Calculated properties

ωB97X-D3(BJ) gives the gas-phase conversion of WH₂Cl₄ to WH₃Cl₃ via protonolysis by H₂ with release of HCl a W-H distance (new bond in the first product) of 1.66 Å, a W-H Mayer bond order (new bond in the first product) of 0.89, a Hirshfeld charge on the W in the first product of 0.44 e, a H-Cl distance (new bond in the second product) of 1.28 Å and a H-Cl Mayer bond order (new bond in the second product) of 0.99.

ωB97X-D3(BJ) gives the transition state of the gas-phase protolysis WH(NH2)Cp2 + NH3 → W(NH2)2Cp2 + H2 (on the singlet surface) a W-H distance (breaking bond) of 1.87 Å, a W-H Mayer bond order (breaking bond) of 0.47, a H-N distance (breaking bond) of 1.39 Å, a H-N Mayer bond order (breaking bond) of 0.33, a W-N distance (forming bond) of 2.11 Å and a W-N Mayer bond order (forming bond) of 0.74.

ωB97X-D3(BJ) gives the gas-phase ligand exchange WOF4 + GeH4 → WH(O)F3 + GeH3F a W-H distance (new bond in the first product) of 1.71 Å, a W-H Mayer bond order (new bond in the first product) of 0.94, a Hirshfeld charge on the W in the first product of 0.90 e, a Ge-F distance (new bond in the second product) of 1.75 Å, a Ge-F Mayer bond order (new bond in the second product) of 0.92 and a Hirshfeld charge on the Ge in the second product of 0.41 e.

ωB97X-D3(BJ) predicts that the gas-phase ligand exchange WH2Cl3 + BH3 → WH3Cl2 + BH2Cl has a W-H distance (new bond in the first product) of 1.68 Å, a W-H Mayer bond order (new bond in the first product) of 0.91 and a Hirshfeld charge on the W in the first product of 0.41 e.